Simulation summary

TiTa2Ge6 in C222, +2.4% uniaxial strain along [001]
functional: BEEF-vdW
density of electronic states g(E) within roughly 0.2 eV on either side of the Fermi level: 0.300 states/eV per atom
uniaxial normal stress (compression negative): 7.430 GPa

tetragonal TaPd2Cu in P4/mmm, #123
functional: HSE06
calculated VBM–CBM gap: 0.00 eV

rhombohedral Mn3Cr5Fe3Si5 in R3m, #160
functional: PBEsol+DMFT
largest persistent d-electron local moment in the paramagnet: 2.651 μB
maximum equal-time d-shell moment: 3.022 μB

CaAg2TiSSe3 in P1
functional: PBEsol
density: 4.971 g/cm³
avg. NN distance rNN: 2.437 Å
a: 5.954 Å
unit-cell edge length b: 5.958 Å
unit-cell edge length c: 6.686 Å
mean bond length between the Ti site and its 4 nearest neighbours: 2.384 Å

orthorhombic K2AgCl in Cmcm, #63, +4.5% shear, axes [001] and [100]
functional: PBEsol
ΔE vs. the undeformed cell: 2.361 meV atom⁻¹
shear component of the stress tensor: 0.509 GPa

orthorhombic Li3NbS2Se2 in Cmm2, #35, (100) in-plane biaxial strain of -1.6%
functional: HSE06
cell volume per atom: 28.9 Å³/atom

trigonal MgZn2Se2Te in P3m1, #156
functional: PBEsol
cell volume per atom: 25.5 Å³/atom

monoclinic Hg2Zn2S3Te in Cm, #8
functional: Stillinger-Weber (force field)
cell volume per atom: 24.5 Å³/atom

trigonal Co2AuCuSn4 in P-3m1, #164
functional: r2SCAN+rVV10
cell volume per atom: 18.2 Å³/atom

tetragonal TaIr3 in I4/mmm, #139
functional: r2SCAN
single-crystal elastic constant C33: 571.9 GPa
single-crystal elastic constant C44: 250.3 GPa
Poisson's ratio from the Hill-averaged bulk and shear moduli: 0.247
polycrystalline longitudinal sound velocity: 5.436 km/s
polycrystalline shear wave velocity: 3.149 km/s
Debye temperature from elastic constants: 423.2 K

triclinic C16H4Cl4P4 in P-1, #2, at 1.5 GPa
functional: HSE06+D3(BJ)
calculated VBM–CBM gap: 0.00 eV

trigonal In3Al2BP6 in P3m1, #156
functional: r2SCAN
formation energy: -0.29 eV/atom